Calculated properties

Pb₅HgSe₃Te₃ in P3m1, trigonal by r2SCAN -> effective mass of electrons 0.20 m_0
ordered Rb₀.₅K₀.₅NaSe₀.₂₅S₀.₇₅ in I4mm, tetragonal by r²SCAN+D4 -> effective mass of electrons 0.30 m_0